{"formula": "non-polar Pbcn phase of ZrO2 with 25% of the cations replaced by Sn", "case": "unstressed, disorder represented by a single Zr24Sn8O64 quasirandom cell", "xc": "HSE06 on r2SCAN+rVV10 geometries", "remark": "not checked against measurements", "calculated band gap (counting any defect levels) [eV]": 5.51}